Computed values

formula & symmetry & theory & result \\
\hline
Be2Ga2Al4O11 & C2/c & r2SCAN meta-GGA & calculated least direct gap 5.28 eV \\
MnTiN2 & P2/c & r2SCAN meta-GGA & formation energy -1.20 eV/atom \\
Na2Si6O13 & Aea2 & r2SCAN meta-GGA & shear modulus 29 GPa; Young's modulus 73 GPa \\
HgW18S35 & P3m1 & vdW-DF3-opt2 & calculated band gap 0.00 eV \\